Computed values

r2SCAN+rVV10 predicts that SnCdTl2S4 [I-42m, no. 121] has a rms displacement along one axis at 298 K (Tl) of 0.200 Å, a rms displacement along one axis at 298 K (Cd) of 0.169 Å, a rms displacement along one axis at 298 K (Sn) of 0.120 Å and a rms displacement along one axis at 298 K (S) of 0.130 Å. r2SCAN+rVV10 predicts that the 197Au Mössbauer spectrum of AuLaSrSe2S [Cmcm, no. 63] has a quadrupole splitting (Au) of -0.91 mm/s, a field gradient Vzz (Au) of -7.57 ×10²¹ V/m² and a field gradient's asymmetry (Au) of 0.90. r2SCAN with HSE06 band edges predicts that a native aluminum interstitial in AlGaN2 [Pmc2_1, no. 26] (growth conditions most conducive to defect formation) has a formation energy with Fermi level at valence band top (charge +2) of 2.72 eV, a formation energy with Fermi level at valence band top (charge +1) of 5.06 eV and a formation energy with Fermi level at valence band top (charge -1) of 12.95 eV. r2SCAN with HSE06 band edges predicts that Bi on Sb's site in BaBiSbO6 [P-31c] (in equilibrium with the phases into which the crystal would decompose) has a formation energy with Fermi level at valence band top (charge 0) of 0.02 eV. r2SCAN with HSE06 band edges predicts that a vacancy on the molybdenum sublattice in double perovskite MoMgBa2O6 (growth conditions most conducive to defect formation) has a formation energy with Fermi level at valence band top (charge +2) of 3.38 eV. r2SCAN meta-GGA gives AuIrHf4 [P4/mmm, no. 123] a quadrupole coupling size (Au) of 271 MHz and a highest NQR line (Au) of 136 MHz. r2SCAN meta-GGA predicts that Pt2VTi [P4/mmm, no. 123] has a states at Fermi level with spin-orbit coupling of 0.60 per eV per atom. r2SCAN+SOC gives Al5Mn2Ta [I4/mmm, no. 139] a magnetic anisotropy constant of -0.30 MJ/m³ and a magnetic anisotropy energy of -0.11 meV per magnetic atom. r2SCAN meta-GGA predicts that BiIrCa4 [C2/c, no. 15] has a spin polarisation of current of 29 %. r2SCAN meta-GGA gives Ga6IrBa2 [P-3m1, no. 164] a quadrupole coupling size (Ir) of 60.5 MHz and a highest NQR line (Ir) of 30.3 MHz. r2SCAN meta-GGA gives Fe2P on a β-Ga2O3(100) substrate an interface energy of 1.49 J/m². HSE06 hybrid DFT gives Sr3V2O3S4 [P63] a calculated least direct gap of 2.06 eV.